Q: What does optB88-vdW give for phosphorus (P) (Cmce, #64) (A17 type, a < c < b, [100] tensile loading with all other stress components relaxed) (remark: not checked against measurements; in r2SCAN+rVV10 an instability sets in before the peak)?
A: The engineering tensile strain at peak stress is 25 %.